Calculated properties

Cs$_6$Li$_9$S$_2$Br$_{13}$ in P1, distant pair by hybrid DFT (HSE06) -> minimum distance between the two sulfur atoms 4.463 Å